Computed values

At the r²SCAN level, Mo Σ5 (001) twist GB (bcc) with Hf (solute coverage of one atom per 0.99 nm²) (remark: this method missed its lab check) shows a segregation energy at the most stable site, relative to a substitutional site in bulk Mo (negative = favorable segregation) of -0.47 eV.